At the G0W0@ωB97X-D3(BJ)//ωB97X-D3(BJ) level, gaseous Te(SiMe3)2 (name: bis(trimethylsilyl)tellurium) (remark: not checked against measurements) shows a binding energy of occupied level 2 (counted from the highest, with levels of like energy grouped) of 9.1 eV, a binding energy of occupied level 3 (counted from the highest, with levels of like energy grouped) of 9.6 eV, a binding energy of occupied level 4 (counted from the highest, with levels of like energy grouped) of 11.1 eV, a binding energy of occupied level 5 (counted from the highest, with levels of like energy grouped) of 11.2 eV, a binding energy of occupied level 6 (counted from the highest, with levels of like energy grouped) of 13.6 eV and a binding energy of occupied level 7 (counted from the highest, with levels of like energy grouped) of 13.9 eV.